Calculated properties

Task: estimate the HSE06 result for Cu2MoO5 [C2/m, no. 12].
Answer: formation enthalpy -1.32 eV atom⁻¹

Task: estimate the HSE06 result for Be2SeS [P-4m2].
Answer: formation enthalpy -1.05 eV atom⁻¹

Task: estimate the HSE06+D3 result for MgB4 (magnesium tetraboride) [Pnma, no. 62].
Answer: formation enthalpy -0.18 eV atom⁻¹
Experiment gives MgB4 (Pnma) a formation enthalpy of -105.1 kJ/mol (298 K).

Task: estimate the r2SCAN+rVV10 result for SrSn3S4 [R-3m].
Answer: formation enthalpy -0.91 eV atom⁻¹

Task: estimate the r²SCAN result for Mo2O3 (dimolybdenum trioxide) [R-3c, no. 167].
Answer: formation enthalpy -1.89 eV atom⁻¹

Task: estimate the r²SCAN result for Os2Ge3 [P-4c2, no. 116].
Answer: formation enthalpy -0.04 eV atom⁻¹

Q: What does HSE06+D3 give for CdInSbSe [R3m, no. 160]?
A: The formation enthalpy is -0.37 eV atom⁻¹.

Task: estimate the r2SCAN+U result for Fe3Si2O8 [P21/c].
Answer: formation enthalpy -2.28 eV atom⁻¹

Task: estimate the r2SCAN+rVV10 result for ScBr (scandium monobromide) [R-3m, no. 166].
Answer: formation enthalpy -1.33 eV atom⁻¹

Q: What does r2SCAN0 give for BaCu2SnS4 [P3121]?
A: The formation enthalpy is -1.07 eV atom⁻¹.

Q: What does r2SCAN+rVV10 give for Ra2PrInSe5 [Cmc21, no. 36]?
A: The formation enthalpy is -1.87 eV atom⁻¹.

Task: estimate the r2SCAN+rVV10 result for Ba2NiZn [Amm2, no. 38].
Answer: formation enthalpy -0.03 eV atom⁻¹

Task: estimate the r²SCAN result for ordered Mg0.75Zn0.25S [Pmn21, no. 31].
Answer: formation enthalpy -1.48 eV atom⁻¹

Task: estimate the r2SCAN+rVV10 result for SnS2 (stannic sulfide) [Fdd2, no. 43].
Answer: formation enthalpy -0.40 eV atom⁻¹
When SnS2 (P-3m1) is measured, the formation enthalpy is -167 kJ/mol, or -0.577 eV/atom (298 K).

Q: What does r²SCAN give for Fe2NiB [Pnma, no. 62]?
A: The formation enthalpy is -0.15 eV atom⁻¹.

Q: What does r²SCAN give for Y4Pd3Al16 [P4/mmm, no. 123]?
A: The formation enthalpy is -0.60 eV atom⁻¹.

Q: What does r²SCAN give for Li3Cu3Ga2 [R3m, no. 160]?
A: The formation enthalpy is -0.21 eV atom⁻¹.

Task: estimate the r²SCAN result for NdRh3H6 [Cm, no. 8].
Answer: formation enthalpy -0.34 eV atom⁻¹

Task: estimate the r²SCAN result for Mn2CoGe [Imm2, no. 44].
Answer: formation enthalpy -0.14 eV atom⁻¹

Q: What does r²SCAN give for LaAu2Zn3 [P6/mmm, no. 191]?
A: The formation enthalpy is -0.54 eV atom⁻¹.

Task: estimate the r²SCAN result for LiSrBi [Pnma, no. 62].
Answer: formation enthalpy -1.01 eV atom⁻¹

Q: What does r2SCAN+rVV10 give for Tb6CoTe2 [Pmc21] (no spin)?
A: The formation enthalpy is -0.77 eV atom⁻¹.

Task: estimate the r²SCAN result for Li2CuCoO4 [Imma, no. 74].
Answer: formation enthalpy -1.51 eV atom⁻¹

Q: What does r²SCAN give for Dy5Co2Au [I4/mcm, no. 140]?
A: The formation enthalpy is -0.33 eV atom⁻¹.

Task: estimate the r2SCAN+rVV10 result for BiSb3Te3 [R3m, no. 160].
Answer: formation enthalpy -0.13 eV atom⁻¹

Q: What does r²SCAN give for Zr5CuSb3 [P63/mcm, no. 193]?
A: The formation enthalpy is -0.78 eV atom⁻¹.

Q: What does HSE06 give for CaNb2O6 (calcium metaniobate) [Cmcm, no. 63]?
A: The formation enthalpy is -2.89 eV atom⁻¹.
In the lab, CaNb2O6 (Pbcn) shows a formation enthalpy of -2675.2 kJ/mol (298 K).

Task: estimate the r2SCAN+U result for Cu2As2O7 [C2/m].
Answer: formation enthalpy -1.20 eV atom⁻¹

Q: What does r²SCAN give for Li3VCl6 [C2, no. 5]?
A: The formation enthalpy is -1.89 eV atom⁻¹.

Task: estimate the r²SCAN result for Ag2SnTe2S [Cmc21, no. 36].
Answer: formation enthalpy -0.19 eV atom⁻¹

Q: What does r2SCAN+rVV10 give for CdAl4Sb4S [R3m, no. 160]?
A: The formation enthalpy is -0.36 eV atom⁻¹.

Q: What does r2SCAN+U give for SrMnO2I [Cmcm]?
A: The formation enthalpy is -2.31 eV atom⁻¹.